| formula | symmetry | system | method | remark | result |
|---|---|---|---|---|---|
| Ta2W2Se7Te | Pm | Fe atom occupying a Ta lattice site (FeTa) (next to 5 Se and 1 Te), 1 in 4 | rVV10 | - | substitution energy E_sub 1.70 eV |
| Bi3InTe6 | Cmc21 | (010) surface, 7.6 Å film | LDA | - | EA 4.60 eV |
| IrIn(010) surface | C2/m | 6.7 Å film | LDA | doubtful: it includes the strain energy of another functional's geometry | specific surface energy 1.70 J m-2 |
| BeZn2Te3 | - | (100) film, about 8 Å thick ({110} on the underlying cubic axes) | r2SCAN | - | IP 5.46 eV |
| AgSn2Sb(11-20) surface | R-3m | 4.2 Å film | PBEsol | - | work function 4.49 eV |
| In7As3Sb4 | R3m | Sn atom occupying a Sb lattice site (SnSb) (site 4 of 4), 8.33% Sn | r2SCAN+rVV10 | doubtful | total spin moment per cell 0.330 μ_B; largest local spin magnetic moment μ_spin 0.039 μ_B |
| MoWCrPdN | Pmmm | - | LDA | - | density of electronic states g(E) within roughly 0.4 eV on either side of the Fermi level 0.977 states/eV per atom |
| KAsF6 | R-3m | (11-20) surface, 3.7 Å film | r2SCAN | - | calculated lowest direct band-gap energy E_dir 7.021 eV |
| La6PtSe5(010) surface | C2/m | 6.4 Å film | r2SCAN | - | specific surface energy 0.86 J m-2 |
| Mg2Cd3S3Se2(100) surface | Imm2 | 6.2 Å film | r2SCAN | - | EA 3.70 eV |
| α-NiMoO4 | - | Ga atom occupying a Ni lattice site (GaNi) (site 1 of 2), 1 in 4 | PBEsol | - | total spin moment per cell 5 μ_B; largest local spin magnetic moment μ_spin 1.442 μ_B |
| In2AlGaSe4 | P1 | - | r2SCAN | - | incompressibility 18 GPa |
| V2PdCu | P4/mmm | - | HISS | - | density of electronic states g(E) within roughly 0.4 eV on either side of the Fermi level 0.540 states/eV per atom |
| CuTi2O5 | C2/c | neutral O vacancy (3-fold site), 32-atom cell, from the pure elements | r2SCAN | - | E_f 3.71 eV |
| AuAg5 | P4/mmm | (110) surface, 8.1 Å film | r2SCAN | doubtful | density of electronic states g(E) within roughly 0.2 eV on either side of the Fermi level 0.307 states/eV per atom |
| Ta3Ir | Pm-3n | Pt substituting for Ir, 1 in 8 | HSE06 | - | density of electronic states g(E) within roughly 0.4 eV on either side of the Fermi level 0.388 states/eV per atom |